Calculated properties

YbPt3 (Pm-3m)
functional: OFR2
electronic density of states near the Fermi level (within about 0.4 eV): 0.766 states/eV per atom